When H2 adsorbed on hydroxylated monoclinic ZrO2(-111), with 4.5 bridging OH per nm², carrying the product of O-H* + Ru(cymene)(chd) → O-Ru(cymene)(chd·H)* (1.33 nm² cell) is calculated with r2SCAN+rVV10, the shortest H–Zr distance between the molecule and the surface (H in the molecule, Zr in the surface) is 2.81 Å and the Q_Bader(adsorbate) is -0.01 e.